Formula; Functional; Remark; Result
orthorhombic OsAs2(101)/tetragonal Cu2CdSnTe4(001) stack; r2SCAN+rVV10; -; "work of separation W_sep 1.40 J/m^2; d_min (film–substrate) 2.51 angstrom; dipole-induced potential shift at the interface 0.16 eV"
BaHf0.5Ti0.5O3–PbZr0.25Hf0.75O3 heterointerface, (001) orientation, at the in-plane lattice constant of BaHf0.5Ti0.5O3; a dielectric-dependent hybrid + SOC; -; "VBO (BaHf0.5Ti0.5O3 − PbZr0.25Hf0.75O3) -0.820 eV; calculated Eg(BaHf0.5Ti0.5O3) 4.217 eV; calculated Eg(PbZr0.25Hf0.75O3) 3.567 eV"
CoSi/c-BN(110) contact; r2SCAN meta-GGA; -; specific interfacial energy 4.31 J/m^2
TiB/InP(100) contact; r2SCAN with HSE06 band edges; this method failed its lab check; "n-type Schottky barrier 0.55 eV; p-type Schottky barrier 0.78 eV"